crystal; system; functional; magnitude of ν_imag [cm⁻¹]; q_Hirshfeld (first reactant fragment) [e]
the transition state of the gas-phase ligand exchange RuOF4 + SiH2Cl2 → RuOClF3 + SiH2ClF; singlet path, step 2 of 2; ωB97X-D3(BJ); 35; -0.04